Calculated properties

* alpha-Li$_3$BO$_3$: r²SCAN (remark: without LO-TO splitting) highest optical phonon frequency at Γ 1386 1/cm
* ordered Cd$_{0.5}$Zn$_{0.5}$Te$_{0.5}$Se$_{0.5}$ in R3m: r2SCAN+rVV10 (remark: without LO-TO splitting) highest optical phonon frequency at Γ 186 1/cm
* HoLiS$_2$ in R$\bar{3}$m: r²SCAN (remark: without LO-TO splitting) highest optical phonon frequency at Γ 291 1/cm
* ordered Sn$_{0.5}$Si$_{0.5}$F$_3$ in Fm$\bar{3}$m: r²SCAN (remark: has imaginary modes; without LO-TO splitting) highest optical phonon frequency at Γ 682 1/cm